DFT results

r²SCAN gives GaAlP₂ in Cm (on the lattice of GaAlAs2) (remark: without LO-TO splitting) a top zone-centre optical mode of 383 1/cm.
MACE-MPA-0 (machine-learned potential) gives In₃AlSbP₃ in Pmm2 (remark: without LO-TO splitting) a top zone-centre optical mode of 379 1/cm.
PET-OMAD-S (machine-learned potential) predicts that Pd₂Cu₂InSn in I4mm (+0.8% biaxial strain in the (110) plane) (remark: without LO-TO splitting) has a top zone-centre optical mode of 209 1/cm.
GGA-PBEsol gives InGa₄Al₃Sb₈ in R3m (remark: without LO-TO splitting) a top zone-centre optical mode of 322 1/cm.
PET-OMat-S (machine-learned potential) predicts that Bi₂Te₃ (bismuth telluride) in P2₁/m (remark: without LO-TO splitting) has a top zone-centre optical mode of 130 1/cm. Experimentally, Bi2Te3 (R-3m) has a highest zone-centre phonon of 134 cm⁻¹ (single crystal, 298 K, A1g Raman mode, bulk, Raman spectroscopy).
MACE-MPA-0+D3(BJ) (machine-learned potential) gives CdZn₄S₂Te₃ in R3m (-1.6% biaxial strain in the (10-10) plane) (remark: without LO-TO splitting) a top zone-centre optical mode of 307 1/cm.
GGA-PBEsol predicts that Cd₃Zn₂Se₄Te in Cm (remark: without LO-TO splitting) has a top zone-centre optical mode of 214 1/cm.
PET-OMat-S (machine-learned potential) gives Cu2NiSiO4 in P2/m (remark: without LO-TO splitting) a top zone-centre optical mode of 755 1/cm.
BLYP predicts that Ba₂SH₂ in P3̄m1 (at 8 GPa) (remark: without LO-TO splitting) has a top zone-centre optical mode of 872 1/cm.
PET-OMat-S (machine-learned potential) gives Sn₂SiGe₂ in R3m (at 2 GPa) (remark: without LO-TO splitting) a top zone-centre optical mode of 366 1/cm.
B3LYP+SOC gives Ba₃Al₂MoO₉ in P3̄m1 (at 6 GPa) (remark: without LO-TO splitting) a top zone-centre optical mode of 767 1/cm.
GGA-PBEsol gives Ca₂AlGaTa₂O₁₀ in C2 (remark: without LO-TO splitting) a top zone-centre optical mode of 910 1/cm.
r²SCAN gives SrCaPt₂Mg in Imm2 (on the lattice of SrCaPt2Ga) (remark: without LO-TO splitting) a top zone-centre optical mode of 334 1/cm.
r²SCAN gives K₂Li₄BiSb in Pmm2 (-2.25% uniaxial strain along [001], other dimensions held) (remark: without LO-TO splitting) a top zone-centre optical mode of 395 1/cm.
WC predicts that Rb2CdF2Cl2 in I4/mmm (remark: without LO-TO splitting) has a top zone-centre optical mode of 329 1/cm.
GGA-PBEsol gives Al₃B₃As₄Sb₂ in P3m1 (+1.5% biaxial strain in the (0001) plane) (remark: without LO-TO splitting) a top zone-centre optical mode of 604 1/cm.
GGA-PBEsol predicts that Sb₃Te₂ in R3̄m (remark: without LO-TO splitting) has a top zone-centre optical mode of 155 1/cm.
r²SCAN gives AgTlGeF₆ in P312 (remark: without LO-TO splitting) a top zone-centre optical mode of 599 1/cm.
PET-OMAD-S (machine-learned potential) gives Zr₅MoSi₄ in P4/m (remark: without LO-TO splitting) a top zone-centre optical mode of 410 1/cm.
AM05 predicts that Bi2O2S in P-3m1 (remark: without LO-TO splitting) has a top zone-centre optical mode of 384 1/cm.
MACE-MPA-0 (machine-learned potential) gives WSi in P213 (remark: without LO-TO splitting) a top zone-centre optical mode of 399 1/cm.
r²SCAN predicts that TaNiCo4 in F-43m (remark: without LO-TO splitting) has a top zone-centre optical mode of 394 1/cm.
HSE gives BaMgH2O2At2 in Cm (remark: without LO-TO splitting) a top zone-centre optical mode of 3761 1/cm.
r2SCAN+D3(BJ) gives InAlTe₃ in P2₁/m (+3.6% shear strain between [010] and [001]) (remark: without LO-TO splitting) a top zone-centre optical mode of 398 1/cm.
SevenNet-0+D3(BJ) (machine-learned potential) gives SrLa₂S₂F₄ in I4/mmm (remark: without LO-TO splitting) a top zone-centre optical mode of 347 1/cm.
HSE predicts that ScZrN in P6̄m2 (remark: without LO-TO splitting) has a top zone-centre optical mode of 568 1/cm.
GGA-PBEsol gives BaNi₂SbAs in I4mm (remark: without LO-TO splitting) a top zone-centre optical mode of 239 1/cm.
HISS predicts that LiRuF₆ in R3̄ (remark: without LO-TO splitting) has a top zone-centre optical mode of 716 1/cm.
LDA gives GaBPSb in I212121 (remark: without LO-TO splitting) a top zone-centre optical mode of 637 1/cm.
GGA-PBEsol predicts that LuInO3 in P21/m (remark: without LO-TO splitting) has a top zone-centre optical mode of 609 1/cm.
MACE-MPA-0 (machine-learned potential) gives Ta2Se3 in P21/m (+2.4% biaxial strain in the (100) plane) (remark: without LO-TO splitting) a top zone-centre optical mode of 239 1/cm.
PET-MAD-S 1.6 (machine-learned potential) gives Nb₂Pt in I4/mcm (+1.6% biaxial strain in the (001) plane, other dimensions held) (remark: without LO-TO splitting) a top zone-centre optical mode of 253 1/cm.